Formula & Space group & System & Method & Remark & Result & measured \\
\hline
hexagonal ordered Zn0.875Mg0.125 & P-6m2, hexagonal & - & PBEsol & - & density of states within about 0.2 eV of the Fermi energy 0.229 states/eV per atom & - \\
monoclinic Pt3NiSi4 & Pm, monoclinic & - & PBE & - & density of states within about 0.2 eV of the Fermi energy 0.280 states/eV per atom & - \\
trigonal Al2B2N3As & P3m1, trigonal & - & r2SCAN+rVV10 & - & density of states within about 0.2 eV of the Fermi energy 0.075 states/eV per atom & - \\
Au3Ge & Fm-3m & - & WC & - & density of states within about 0.2 eV of the Fermi energy 0.200 states/eV per atom; Fermi velocity averaged over the Fermi surface 11.17 10⁵ m/s & - \\
tetragonal Cd2CrO4 & I4/mmm, tetragonal & - & revPBE+U & - & density of states within about 0.2 eV of the Fermi energy 0.171 states/eV per atom; degree of spin polarisation around E_F 99.75 %; largest atomic spin magnetic moment 2.104 Bohr magnetons & - \\
orthorhombic Sr3Ca3Au2ZnHg & Amm2, orthorhombic & +2.4% equibiaxial strain in (001) & PBEsol & doubtful & density of states within about 0.2 eV of the Fermi energy 0.624 states/eV per atom & - \\
Nb4VN5 & R-3m & - & LDA & - & density of states within about 0.2 eV of the Fermi energy 0.546 states/eV per atom & - \\
LiNbO3-type manganese metastannate & - & +2% biaxial (0001) strain at constant perpendicular cell length & PBEsol & doubtful & density of states within about 0.2 eV of the Fermi energy 0.094 states/eV per atom; elastic strain energy 12.24 meV atom⁻¹ & - \\
orthorhombic TiW & Cmmm, orthorhombic & +3% biaxial (010) strain at constant perpendicular cell length & vdW-DF-cx & - & density of states within about 0.2 eV of the Fermi energy 1.540 states/eV per atom; Fermi velocity averaged over the Fermi surface 3.701 10⁵ m/s & - \\
Ni & Fm-3m & - & WC & - & density of states within about 0.2 eV of the Fermi energy 1.574 states/eV per atom; Fermi velocity averaged over the Fermi surface 2.973 10⁵ m/s; degree of spin polarisation around E_F -78.24 %; largest atomic spin magnetic moment 0.611 Bohr magnetons & ordered moment 0.6 μB (fcc, for Ni, 0 K, neutron diffraction) \\
L11 NiCu & R-3m & - & LAK & - & density of states within about 0.2 eV of the Fermi energy 0.785 states/eV per atom; Fermi velocity averaged over the Fermi surface 3.760 10⁵ m/s & - \\
hexagonal tantalum phosphide (TaP) & P-6m2, hexagonal & - & WC & - & density of states within about 0.2 eV of the Fermi energy 0.148 states/eV per atom & - \\